Calculations on Ho5In3 (space group I4/mcm) with r²SCAN (remark: 4f moments left out) yield a net moment of 0.00 μB per atom.
With r2SCAN+U, we obtain for Co4Li7O11 (space group P1) (remark: the magnetic order is undecided) a net moment of 0.05 μB per atom.